| Crystal | System | Method | Remark | Result |
|---|---|---|---|---|
| InGaZnO4 in the amorphous phase | Ga atom (bonded to 5 O; to 6 O without the defect; 2.93 Å from the defect) at interstitial H (charge +1; as a hydroxyl; nearest metals In at 2.4 Å, In at 2.6 Å, Ga at 2.9 Å, In at 3.0 Å and Ga at 3.1 Å) | HSE06 on r2SCAN geometries | such values missed their lab check; a learned potential made the glass | quadrupole coupling C_Q of ⁷¹Ga -15.8 MHz |
| amorphous Ga-Zn oxide (Ga:Zn = 2:1) | Ga atom (with a share of the trapped electrons; neighbours O at 1.88, 1.90 and 1.99 Å; nearest metal Ga at 2.40 Å; 3.27 Å from the defect) at an O vacancy holding one H (charge -1; as H on metal; the missing O was bonded to 3 Ga; nearest metals Ga at 1.9 Å, Ga at 1.9 Å, Ga at 2.3 Å, Zn at 3.2 Å and Ga at 3.3 Å) | r2SCAN | such values missed their lab check; a learned potential made the glass; metals trap two of the electrons, and in HSE06 such forms are almost never as stable as charge +1 | quadrupole coupling C_Q of ⁷¹Ga 30.4 MHz; field-gradient asymmetry η 0.51 |
| a-InGaO (In:Ga = 2:1) | Ga atom (bonded to 4 O; 3.36 Å from the defect) at an O vacancy (charge +2; the missing O was bonded to 3 In and 1 Ga; nearest metals Ga at 2.1 Å, In at 2.4 Å, In at 2.6 Å, Ga at 3.2 Å and In at 3.3 Å) | HSE06 on r2SCAN geometries | such values missed their lab check; a learned potential made the glass | quadrupole coupling C_Q of ⁷¹Ga 25.7 MHz |
| a-In–Ga–Zn–O with cation ratio In:Ga:Zn = 4:2:3 | Ga atom (bonded to 4 O at 1.82 to 1.89 Å), non-defective cell, melt-quench realization 6 | r2SCAN with semicore states | such values missed their lab check; a learned potential made the glass | quadrupole coupling C_Q of ⁷¹Ga 19.4 MHz |
| a-In–Ga–Zn–O with cation ratio In:Ga:Zn = 2:1:1 | Ga atom (bonded to 6 O; 3.97 Å from the defect) at an O vacancy holding two H (charge 0; as two H on metals; the missing O was bonded to 4 In; nearest metals In at 1.9 Å, In at 2.4 Å, In at 2.6 Å, In at 3.5 Å and In at 3.6 Å) | HSE06 on r2SCAN geometries | such values missed their lab check; a learned potential made the glass; includes a lasting rearrangement of the glass; the sign means little, as η is near 1 | quadrupole coupling C_Q of ⁷¹Ga 6.9 MHz |
| a-In–Ga–Zn–O with cation ratio In:Ga:Zn = 4:1:1 | Ga atom (bonded to 4 O at 1.83 to 1.89 Å), non-defective cell, melt-quench realization 3 | LAK on r2SCAN geometries | such values missed their lab check; a learned potential made the glass | quadrupole coupling C_Q of ⁷¹Ga -9.0 MHz |
| a-In–Ga–Zn–O with cation ratio In:Ga:Zn = 1:4:1 | Ga atom (bonded to 4 O at 1.80 to 1.90 Å), non-defective cell, melt-quench realization 1 | HSE06 on r2SCAN geometries | such values missed their lab check; a learned potential made the glass | quadrupole coupling C_Q of ⁷¹Ga 23.4 MHz |
| Ga2O3 in the amorphous phase | Ga atom (with a share of the trapped electrons; neighbours O at 1.89, 1.95 and 1.96 Å; nearest metal Ga at 2.42 Å; 3.6 Å from the defect) at interstitial H (charge -1; as a hydroxyl; nearest metals Ga at 2.6 Å, Ga at 2.6 Å, Ga at 2.8 Å, Ga at 2.9 Å and Ga at 3.1 Å) | HSE06 on r2SCAN geometries | such values missed their lab check; a learned potential made the glass; metals trap two of the electrons, and in HSE06 such forms are almost never as stable as charge +1; includes a lasting rearrangement of the glass | quadrupole coupling C_Q of ⁷¹Ga -27.4 MHz; field-gradient asymmetry η 0.36 |
| a-InGaO (In:Ga = 3:1) | Ga atom (bonded to 5 O at 1.90 to 1.98 Å), non-defective cell, melt-quench realization 2 | r2SCAN with semicore states | such values missed their lab check; a learned potential made the glass | quadrupole coupling C_Q of ⁷¹Ga 13.4 MHz |
| a-GaZnO (Ga:Zn = 5:1) | Ga atom (bonded to 5 O; 2.88 Å from the defect) at an O vacancy holding two H (charge 0; as two H on metals; the missing O was bonded to 2 Ga and 2 Zn; nearest metals Zn at 1.8 Å, Ga at 2.0 Å, Ga at 2.1 Å, Zn at 2.3 Å and Ga at 3.3 Å) | LAK on r2SCAN geometries | such values missed their lab check; a learned potential made the glass | quadrupole coupling C_Q of ⁷¹Ga -21.2 MHz |
| a-InGaO (In:Ga = 1:2) | Ga atom (bonded to 4 O; 3.41 Å from the defect) at an O vacancy holding one H (charge -1; as H on metal; the missing O was bonded to 2 In and 2 Ga; nearest metals Ga at 1.9 Å, Ga at 2.4 Å, In at 2.5 Å, In at 2.6 Å and In at 2.7 Å) | LAK on r2SCAN geometries | such values missed their lab check; a learned potential made the glass; metals trap two of the electrons, and in HSE06 such forms are almost never as stable as charge +1 | quadrupole coupling C_Q of ⁷¹Ga -11.4 MHz |
| a-InGaO (In:Ga = 1:5) | Ga atom (bonded to 5 O; 3.44 Å from the defect) at an O vacancy (charge 0; the missing O was bonded to 4 Ga; nearest metals Ga at 1.3 Å, Ga at 1.6 Å, Ga at 2.3 Å, Ga at 2.3 Å and Ga at 3.4 Å) | LAK on r2SCAN geometries | such values missed their lab check; a learned potential made the glass | quadrupole coupling C_Q of ⁷¹Ga 12.5 MHz |